First-principles data

EtCp adsorbed on Ru(10-11); optB88-vdW//rev-vdW-DF2 (remark: the same calculation in rev-vdW-DF2 missed its lab check); ΔE_f [CH4(g)/H2(g) reference] 4.44 eV
CoCp adsorbed on Co/Si-terminated CoSi(100); RPBE//rev-vdW-DF2 (remark: the same calculation in rev-vdW-DF2 missed its lab check); E_form (ref. Co(s), CH4(g), H2(g)) 5.71 eV